Simulation summary

1. hexagonal InGaO₃ (P6₃/mmc, hexagonal), S_O defect (4-fold site), substituted fraction x = 1/18: r2SCAN meta-GGA a-axis lattice constant 3.340 Å, c 12.40 Å, ⟨dNN⟩ (dopant site, 4-fold coordination) 2.385 Å, per-atom volume change ΔV/V0 4.132 %
2. Ni₃PdTi₄ intermetallic (Cm, monoclinic): RPA@r2SCAN (remark: doubtful: it includes the strain energy of another functional's geometry) ΔEf -0.36 eV/atom
3. Ga₂S₂Te, 2D form: r2SCAN meta-GGA vacuum work function 5.48 eV
4. ZrV₃Ni₈Ga₄ intermetallic (Pm3̄m, cubic): r2SCAN meta-GGA calculated density 8.323 g/cm^3, ⟨dNN⟩ 2.469 Å, a-axis lattice constant 5.829 Å, V–neighbour distance averaged over the 8 closest atoms 2.489 Å, Zr–neighbour distance averaged over the 8 closest atoms 2.635 Å
5. Zr2AgSe4 (I41/amd): MS-PBEl electronic density of states near the Fermi level (within about 0.4 eV) 0.435 states/eV per atom
6. Ir2Ni (I4/mmm), (001) surface, 5.4 Å film: DFT (PBEsol) vacuum work function 5.69 eV
7. InGa₂BAs₄(010) surface (Cm, monoclinic), 7.8 Å thick layer: MACE-MPA-0 (machine-learned potential) γ_surf 0.33 J/m2
8. Ga2GeSe (I-42d), (110) surface, 6.1 Å film: HSE06 hybrid DFT calculated bandgap energy 0.69 eV